DFT (r2SCAN) predicts that Ru substituting for Ag in Ag2ZnSnS4 (I-42m) (1 in 10) has a theoretical energy gap between occupied and unoccupied states of 0.050 eV.
DFT (r2SCAN) gives a neutral platinum self-interstitial (Pt_i) in PtS (P4_2/mmc, no. 131) (32-atom simulation cell, +1.5% equibiaxial strain parallel to (001)) a theoretical widest band gap in the vicinity of the Fermi level of 0.512 eV and a theoretical energy gap between occupied and unoccupied states of 0.512 eV. Measurements on undoped PtS (P42/mmc) find an optical gap of 0.8 eV (298 K).
hybrid DFT (HSE06) gives the (1 1 0) facet of GaMoTa2 (P4/mmm, no. 123) (d_slab = 7.0 Å) a mean density of states in a window of roughly ±0.2 eV centred on E_F of 0.485 states/eV per atom.
DFT (LDA) predicts that the (11-20) facet of ordered Cd0.5Hg0.5S0.25Se0.75 (P3m1, no. 156) (d_slab = 4.3 Å) has a theoretical band gap of 1.99 eV.
DFT (r2SCAN) predicts that the (11-20) facet of CdNa2STe (P3m1, no. 156) (d_slab = 11.4 Å) has a conduction band minimum below the vacuum level of 2.78 eV.
DFT (r2SCAN) gives the (100) surface of SrAu4ZnIn (I-4m2) (10.6 Å film) a surface energy σ of 0.83 J m⁻².
DFT (PBEsol) predicts that FeW3 (Fm-3m) has a lowest zone-centre optic mode frequency (negative when imaginary) of 154.9 cm^-1.
hybrid DFT (HSE06) gives molybdenum-site tungsten (W_Mo) in F6InMo (R-3, no. 148) (1-in-4 replacement) a substitution energy of 1.71 eV.
HISS+SOC gives the (11-20) surface of RaSnF6 (R-3) (3.8 Å film) a theoretical lowest direct bandgap of 8.825 eV.
hybrid DFT (HSE06) gives the (0 1 0) facet of CuTe3TiTl (P2_1/m, no. 11) (d_slab = 7.8 Å) a theoretical lowest direct bandgap of 1.341 eV.
hybrid DFT (HSE06) predicts that ordered In0.2Ga0.4Al0.4N (Imm2, no. 44) has a theoretical widest band gap in the vicinity of the Fermi level of 3.028 eV and a theoretical energy gap between occupied and unoccupied states of 3.028 eV.
DFT (r2SCAN) predicts that the (11-20) facet of BaO6RhTe (P312, no. 149) (d_slab = 10.5 Å) has a conduction band minimum below the vacuum level of 4.80 eV.
DD-r²SCANH predicts that F9H3La4 (Cm, no. 8) has a theoretical band gap of 7.59 eV.
hybrid DFT (HSE06) predicts that Cr2MnO8W (Cmmm, no. 65) (remark: not the ground state; doubtful: it includes the strain energy of another functional's geometry) has a ΔE_f of -2.04 eV/atom.
DFT (r2SCAN) gives antimony-site selenium (Se_Sb) in Ag3K3Sb2 (R-3m, no. 166) (1-in-8 replacement) a theoretical widest band gap in the vicinity of the Fermi level of 1.455 eV and a theoretical energy gap between occupied and unoccupied states of 0.000 eV.
DFT (PBEsol) gives oxygen-site phosphorus (P_O) (site 7 of 8) in CuLaO8W2 (P-1, no. 2) (1-in-16 replacement) (remark: doubtful) a theoretical widest band gap in the vicinity of the Fermi level of 0.889 eV.
r²SCAN+SOC gives germanium-site silicon (Si_Ge) (3-fold site) in Ca3Ge4Pt2Rh2 (C2/m, no. 12) (1-in-12 replacement) a mean density of states in a window of roughly ±0.4 eV centred on E_F of 0.373 states/eV per atom.
DFT (r2SCAN) gives the (1 0 1) facet of PdRuTi4 (P4/mmm, no. 123) (d_slab = 8.7 Å) a surface energy σ of 2.38 J m⁻².
hybrid DFT (HSE06) predicts that ordered Sn0.5Ge0.5Te (C2, no. 5) has a theoretical widest band gap in the vicinity of the Fermi level of 0.425 eV and a theoretical energy gap between occupied and unoccupied states of 0.425 eV.
HISS predicts that a neutral antimony-site vacancy (V_Sb) (site 1 of 2) in O7Sb2Sr2 weberite (44-atom supercell) has a theoretical energy gap between occupied and unoccupied states of 0.631 eV, a total spin magnetic moment of the cell of 5 Bohr magnetons and a largest local spin magnetic moment μ_spin of 0.880 Bohr magnetons.
DFT (PBEsol) gives a neutral copper-site vacancy (V_Cu) in CrCuPt6 (Fm-3m, no. 225) (supercell size: 32 atoms, reference: pure elements) a formation enthalpy of 1.09 eV.
DFT (PBEsol) predicts that C3NbTa2 (P-3m1, no. 164) has a ΔE_f of -0.67 eV/atom.
r²SCAN+D3(BJ)-ATM predicts that the (10-10) surface of ZrCuAl (P-62m) (11.3 Å film) has a surface energy σ of 2.40 J m⁻².
HISS predicts that Co3Ru3Ge2Si (P-62m) (remark: doubtful: the cell isn't fully relaxed) has a cell volume per atom of 13.3 Å^3/atom.
DFT (r2SCAN) predicts that a neutral boron-site vacancy (V_B) in BBaBiO4 (P-1, no. 2) (28-atom supercell) has a total spin magnetic moment of the cell of 1 Bohr magnetons and a largest local spin magnetic moment μ_spin of 0.583 Bohr magnetons.
DFT (r2SCAN) predicts that SrMgNiGa (R3m) has a unit-cell edge length a of 4.278 Å, a unit-cell edge length c of 17.62 Å, a crystal density of 4.286 g/cm^3, a nearest-neighbor distance averaged over all atoms of 2.722 Å and a shortest interatomic contact of 2.472 Å.
HSE03 predicts that a neutral gallium-on-zinc antisite defect (Ga_Zn) (site 1 of 3) in Ba2Ga3GeZn4 (C222, no. 21) (30-atom supercell) has a mean density of states in a window of roughly ±0.4 eV centred on E_F of 0.364 states/eV per atom.
DFT (r2SCAN) predicts that C substituting for B (10-fold site) in Mo5B3 (Fmmm) (1 in 12) has a unit-cell edge length a of 8.291 Å, a length of lattice vector b of 8.295 Å, a unit-cell edge length c of 10.88 Å, an average distance from the dopant site to its 10 nearest neighbors of 2.504 Å and a volume change per atom of -0.447 %.
DFT (PBEsol) gives a neutral Sr vacancy (16-fold site) in Sr3Zn2Al7 (C2/m) (36-atom cell, from the pure elements) a formation enthalpy of 2.14 eV.
DFT (r2SCAN) gives CsF6I (R-3, no. 148) an electron effective mass of 2.43 mₑ.
DFT (PBEsol) gives Ge2Ru3V2 (R3m, no. 160) (remark: without LO-TO splitting) a top zone-centre optical mode of 278 cm^-1.
MGGAC predicts that the (0 0 1) facet of CoGe (Pnma, no. 62) (d_slab = 12.1 Å) has a mean density of states in a window of roughly ±0.2 eV centred on E_F of 0.719 states/eV per atom.